DFT results

BaTiF6 in R-3m, -1.2% uniaxial strain along [11-20] by G0W0+BSE -> binding energy of the lowest direct exciton 2.997 eV, energy of the lowest bright exciton 6.284 eV, refractive index at 589 nm with excitons 1.613